DFT results

Measurements on MoC (P-6m2) find a formation enthalpy of -8.4 kJ/mol (simple hexagonal, 298 K).
Q: What does r2SCAN give for molybdenum monocarbide (P-6m2)?
A: The enthalpy of formation is -0.2 eV/atom.

Task: estimate the RPBE//rev-vdW-DF2 result for τ-Co$_{23}$B$_6$ (remark: not checked against measurements; a lower electronic state may exist).
Answer: enthalpy of formation -0.1 eV/atom

Q: What does rev-vdW-DF2 give for zinc tetraphosphide (P4$_1$2$_1$2) (remark: not checked against measurements)?
A: The enthalpy of formation (from solid Zn and black phosphorus) is -0.1 eV/atom.

Task: estimate the RPBE on r2SCAN geometries result for Ta$_4$N$_3$ (I4/mmm) (alloy with an ordered atomic arrangement).
Answer: enthalpy of formation -0.8 eV/atom